compound & space group & method & result & experimental value \\
\hline
wurtz-kesterite Ag$_{2}$S$_{4}$SiZn & - & r2SCAN meta-GGA & ε$_{∞}$ 5.85 & - \\
mullite-type Bi$_{2}$Ga$_{4}$O$_{9}$ & - & r2SCANh & ε$_{∞}$ 4.09; min ω$_{opt}$(Γ) -20 cm^-1; max. Gamma-point phonon frequency (incl. LO/TO splitting) 891 cm^-1 & - \\
orthorhombic Bi$_{2}$O$_{5}$Ti & Cmc2$_{1}$ & PBE0 & ε$_{∞}$ 4.61; min ω$_{opt}$(Γ) 52 cm^-1; max. Gamma-point phonon frequency (incl. LO/TO splitting) 919 cm^-1 & - \\
monoclinic Ga$_{4}$O$_{8}$Sn & C2/m & r2SCANh & ε$_{∞}$ 3.48; min ω$_{opt}$(Γ) 107 cm^-1; max. Gamma-point phonon frequency (incl. LO/TO splitting) 794 cm^-1 & - \\
trigonal Li$_{2}$O$_{9}$Ti$_{4}$ & P$\bar{3}$c1 & r2SCANh & ε$_{∞}$ 5.03; min ω$_{opt}$(Γ) 92 cm^-1; max. Gamma-point phonon frequency (incl. LO/TO splitting) 869 cm^-1 & - \\
trigonal barium zinc oxide & P3$_{1}$21 & HSE06 hybrid DFT & ε$_{∞}$ 3.60; min ω$_{opt}$(Γ) 71 cm^-1; max. Gamma-point phonon frequency (incl. LO/TO splitting) 629 cm^-1 & - \\
tetragonal BaCdFSb & P4/nmm & HSEsol & ε$_{∞}$ 7.89; min ω$_{opt}$(Γ) 56 cm^-1; max. Gamma-point phonon frequency (incl. LO/TO splitting) 311 cm^-1 & - \\
AlTi2O5 & Cmcm & HSE06, on the structure from r2SCAN+U & ε$_{∞}$ 38.80 & - \\
beta-distrontium silicate & - & HSE06 hybrid DFT & ε$_{∞}$ 2.97; min ω$_{opt}$(Γ) 69 cm^-1; max. Gamma-point phonon frequency (incl. LO/TO splitting) 1031 cm^-1 & - \\
orthorhombic InS$_{3}$Sc & Cmc2$_{1}$ & r2SCAN meta-GGA & ε$_{∞}$ 5.93; min ω$_{opt}$(Γ) 46 cm^-1; max. Gamma-point phonon frequency (incl. LO/TO splitting) 402 cm^-1; average polar-mode frequency ⟨ω⟩ 218 cm^-1 & - \\
orthorhombic FeO$_{5}$SbSr & Pbam & HSE06, on the structure from r2SCAN+U & ε$_{∞}$ 3.84 & - \\
orthorhombic GaGd$_{2}$O$_{7}$Sb & Imma & HSE06, on the structure from r2SCAN & ε$_{∞}$ 3.98 & - \\
rhombohedral CoGaLa$_{2}$O$_{6}$ & R$\bar{3}$ & r2SCAN meta-GGA & ε$_{∞}$ 5.78; min ω$_{opt}$(Γ) 69 cm^-1; max. Gamma-point phonon frequency (incl. LO/TO splitting) 720 cm^-1; average polar-mode frequency ⟨ω⟩ 185 cm^-1 & - \\
triclinic O$_{13}$RaTi$_{6}$ & P$\bar{1}$ & r2SCANh & ε$_{∞}$ 5.25; min ω$_{opt}$(Γ) 68 cm^-1; max. Gamma-point phonon frequency (incl. LO/TO splitting) 883 cm^-1 & - \\
rhombohedral Ba$_{3}$O$_{8}$Ta$_{2}$ & R$\bar{3}$m & r2SCANh & ε$_{∞}$ 3.36; min ω$_{opt}$(Γ) -47 cm^-1; max. Gamma-point phonon frequency (incl. LO/TO splitting) 899 cm^-1 & - \\
monoclinic F$_{7}$YZr & P2$_{1}$ & r2SCAN0 & ε$_{∞}$ 2.09; min ω$_{opt}$(Γ) 36 cm^-1; max. Gamma-point phonon frequency (incl. LO/TO splitting) 653 cm^-1 & - \\
orthorhombic NbO$_{4}$Tl$_{3}$ & Imm2 & r2SCANh & ε$_{∞}$ 4.58; min ω$_{opt}$(Γ) 21 cm^-1; max. Gamma-point phonon frequency (incl. LO/TO splitting) 843 cm^-1 & - \\
tetragonal yttrium vanadate & I4$_{1}$/amd & r2SCAN meta-GGA & ε$_{∞}$ 3.96; min ω$_{opt}$(Γ) 92 cm^-1; max. Gamma-point phonon frequency (incl. LO/TO splitting) 967 cm^-1 & - \\
GaGeO3 & P-31m & r2SCAN meta-GGA & ε$_{∞}$ 3.71; min ω$_{opt}$(Γ) 144 cm^-1; max. Gamma-point phonon frequency (incl. LO/TO splitting) 797 cm^-1; average polar-mode frequency ⟨ω⟩ 302 cm^-1 & - \\
MgCdSn2P4 & I-4 & HSEsol & ε$_{∞}$ 8.75; min ω$_{opt}$(Γ) 73 cm^-1; max. Gamma-point phonon frequency (incl. LO/TO splitting) 382 cm^-1 & - \\
monoclinic Ca$_{2}$H$_{6}$NiO$_{6}$ & P2$_{1}$/c & HSE06, on the structure from r2SCAN+U & ε$_{∞}$ 2.92 & - \\
triclinic LiNb$_{2}$O$_{5}$ & P1 & r2SCANh & ε$_{∞}$ 6.20; min ω$_{opt}$(Γ) 129 cm^-1; max. Gamma-point phonon frequency (incl. LO/TO splitting) 875 cm^-1 & - \\
hexagonal GaLuO$_{3}$ & P6$_{3}$cm & r2SCAN meta-GGA & ε$_{∞}$ 3.97; min ω$_{opt}$(Γ) 76 cm^-1; max. Gamma-point phonon frequency (incl. LO/TO splitting) 720 cm^-1; average polar-mode frequency ⟨ω⟩ 301 cm^-1 & - \\
Sc3GaO6 & R-3 & r2SCANh & ε$_{∞}$ 3.97; min ω$_{opt}$(Γ) 151 cm^-1; max. Gamma-point phonon frequency (incl. LO/TO splitting) 739 cm^-1 & - \\
monoclinic Na$_{2}$NbO$_{12}$PSi$_{2}$Ti & Cc & PBE0 & ε$_{∞}$ 3.09; min ω$_{opt}$(Γ) 64 cm^-1; max. Gamma-point phonon frequency (incl. LO/TO splitting) 1243 cm^-1 & - \\
defect chalcopyrite cadmium gallium telluride & - & r2SCANh & ε$_{∞}$ 7.97; min ω$_{opt}$(Γ) 53 cm^-1; max. Gamma-point phonon frequency (incl. LO/TO splitting) 224 cm^-1 & - \\
Ba3Lu2O5Te & P4/mmm & r2SCAN meta-GGA & ε$_{∞}$ 4.68; min ω$_{opt}$(Γ) 31 cm^-1; max. Gamma-point phonon frequency (incl. LO/TO splitting) 746 cm^-1; wavenumber of the lowest infrared-active vibration 31 cm^-1; static birefringence Δn(0) 1.23 & - \\
scheelite-type BaWO4 & I41/a & r2SCAN meta-GGA & ε$_{∞}$ 3.27; min ω$_{opt}$(Γ) 62 cm^-1; max. Gamma-point phonon frequency (incl. LO/TO splitting) 938 cm^-1 & - \\
Zn2GeSe4 & I-42m & r2SCAN meta-GGA & ε$_{∞}$ 6.70; min ω$_{opt}$(Γ) 76 cm^-1; max. Gamma-point phonon frequency (incl. LO/TO splitting) 291 cm^-1; average polar-mode frequency ⟨ω⟩ 147 cm^-1 & - \\
rhombohedral As$_{4}$Ga$_{4}$SZn & R3m & r2SCAN meta-GGA & ε$_{∞}$ 10.08; min ω$_{opt}$(Γ) 45 cm^-1; max. Gamma-point phonon frequency (incl. LO/TO splitting) 360 cm^-1; dielectric factor 1/ε∞ − 1/ε0 in the Fröhlich coupling 0.0200 & - \\
Sr6YAl(BO3)6 & R-3 & r2SCANh & ε$_{∞}$ 2.94; min ω$_{opt}$(Γ) 97 cm^-1; max. Gamma-point phonon frequency (incl. LO/TO splitting) 1374 cm^-1 & - \\
chalcopyrite copper thiogallate & - & r2SCAN meta-GGA & ε$_{∞}$ 7.42; min ω$_{opt}$(Γ) 84 cm^-1; max. Gamma-point phonon frequency (incl. LO/TO splitting) 389 cm^-1; average polar-mode frequency ⟨ω⟩ 298 cm^-1 & electronic permittivity 6.15 (298 K) \\